DFT results

- amorphous InGaZnO4, O atom (bonded to 3 In; 1.81 Å from the defect) at interstitial H (charge +1; as a hydroxyl; nearest metals Ga at 2.4 Å, In at 2.5 Å, In at 2.7 Å, In at 2.9 Å and In at 3.0 Å): DFT (r2SCAN) (remark: not checked against measurements; a learned potential made the glass; without the cell's charged background, about 0.2 eV higher per unit of positive charge; with the core hole its sign may differ) O 1s XPS binding energy shift (initial-state approximation) referenced to the mean of all O sites in the defect-free film 0.29 eV, initial-state oxygen 1s core-electron binding energy minus that of the same atom without the defect 0.40 eV
- 4-atom Ru nucleus on low-cristobalite SiO2(101) covered with 4.9 Si-CH3 moieties per nm², energetically best mounded or standing shape: r²SCAN+rVV10 shortest Ru-Ru distance in the cluster 2.22 Å, shortest bond length to surface O 2.32 Å, net Bader charge of the cluster 0.08 e, net spin magnetisation of the cluster by Hirshfeld partitioning 0.1 Bohr magnetons, adhesion energy of the cluster to the support, without cluster relaxation energy (positive = attractive) 1.49 eV